| crystal | space group | method | remark | enthalpy of formation [eV per atom] | experiment |
|---|---|---|---|---|---|
| GaTe | #160 | DFT (LDA) | doubtful: it includes the strain energy of another functional's geometry | -0.30 | GaTe (C2/m): formation enthalpy = -78 kJ/mol (298 K, calorimetry) |
| Al5P4Sb | I-4m2 | PET-OMAD-S (machine-learned potential) | - | -0.45 | - |
| V2InN | #166 | MACE-MPA-0 (machine-learned potential) | - | -0.62 | - |
| ordered Mg0.25Hg0.75S0.5Te0.5 | #160 | PET-OMAD-S (machine-learned potential) | - | -0.30 | - |
| ordered Mg0.25Cd0.25Hg0.5Te | #121 | PET-OMAD-S (machine-learned potential) | - | -0.36 | - |
| LaPdIn2 | #63 | DFT-PBEsol | - | -0.70 | - |
| ordered Mg0.25Cd0.25Zn0.5Se | #25 | DFT-r2SCAN | - | -0.97 | - |
| InZn2Sn | #225 | MS-PBEl | - | 0.16 | - |
| ScPtRhZn | #119 | RPA@r²SCAN | - | -0.92 | - |
| TaVWRu | #99 | optB88-vdW | - | -0.23 | - |
| CaSn2N2 | #166 | DFT (LDA) | - | -0.73 | - |
| AuReO4 | #82 | mBEEF | - | -1.03 | - |
| SrGa3 | R-3m | DFT (LDA) | doubtful: it includes the strain energy of another functional's geometry | -0.37 | - |
| MgTlO6Br | #149 | revTPSS | - | -0.48 | - |
| ScAg5 | #123 | DFT (LDA) | doubtful: it includes the strain energy of another functional's geometry | -0.09 | - |
| FeGe3Se2Te2 | #8 | DFT (LDA) | not the ground state; doubtful: it includes the strain energy of another functional's geometry | -0.01 | - |